Computed values

Compound, Space group, System, Theory, Formation enthalpy [eV]
orthorhombic Mg5Pt6Ni, Immm, "neutral Mg-site vacancy (site 3 of 3), 36-atom supercell, elemental reference states", DFT (PBEsol), 2.8